Compound  Space group  System  Functional  Result  measured
3C-SiC  F-43m  -  r2SCAN, of the electrons alone, at long wavelengths  double refraction 0.000; real part of the refractive index 2.554  refractive index = 2.65 (cubic, at 589 nm); SiC (phase not stated): size of the birefringence = 0.043 (visible)
LuBeCrO4  Pnma  -  r²SCAN  rigidity modulus 98 GPa; Young's modulus of elasticity 247 GPa  -
Tl3InTe4  I-42m  temperature: 300  r2SCAN+rVV10  lattice thermal conductivity along [001] at 300 K obtained by solving the BTE with r2SCAN force constants 0.64 W/(m K)  -
Na2LaAlS4  I-42m  -  r²SCAN  net magnetic moment μ 0.00 μB/atom  -
SrGa2As2  P6_3/mmc  -  r²SCAN  density 5.13 g/cm³; energy above the convex hull of competing phases 13 meV/atom; atomisation energy per atom 3.42 eV atom⁻¹  SrGa2As2 (monoclinic, P2/m): density = 5.175 g/cm³ (200 K, X-ray density)
Si10C9  C222  -  r²SCAN  heat of formation -0.24 eV atom⁻¹  -
HgGe4Si3O12  P6_3  -  HSE  heat of formation -2.02 eV atom⁻¹  -
MnFeSi2  P2_1  -  r²SCAN  largest atomic magnetic moment 2.11 Bohr magnetons  -
LiBa2Bi  Fm-3m  -  r2SCANh  heat of formation -0.67 eV atom⁻¹  -
delta-MoN  P63mc  -  r2SCAN+rVV10  net magnetic moment μ 0.00 μB/atom  -
Ni9O13  C2/m  -  r2SCAN+U  heat of formation -0.97 eV atom⁻¹  -
Ir2OsTe6  Pnma  element: Te  r2SCAN, harmonic  RMS displacement of Te along one axis at 298 K (r2SCAN) 0.065 Å  -